Calculated properties

Calculations on the V_{O}–V_{Sc} complex in cubic scandia (charge -3, on the Sc site with 6 O at 2.12 Å, atom: Sc with 5 O at 2.07 to 2.23 Å, 2.0 Å from the defect) with HSE06 ΔSCF on r2SCAN geometries (remark: such values missed their lab check, which had only other elements) yield a Sc 2p core-level shift relative to the same site in the perfect crystal of -2.33 eV and a Sc 2p BE shift referenced to the mean over Sc sites in the pristine host of -2.36 eV.